DFT results

With r2SCAN+rVV10, we obtain for polar orthorhombic Hf₀.₅Zr₀.₅O₂ with Ti substituting for 12.5% of the cations (ε_xx = ε_yy = 0% referred to the polar phase's (001) plane, this phase's own lowest-energy orientation, one SQS realization, Hf₁₄Zr₁₄Ti₄O₆₄) an average QTAIM atomic charge of Ti of 2.36 e, an average QTAIM atomic charge of Hf of 2.73 e, an average QTAIM atomic charge of Zr of 2.69 e and an average QTAIM atomic charge of O of -1.33 e.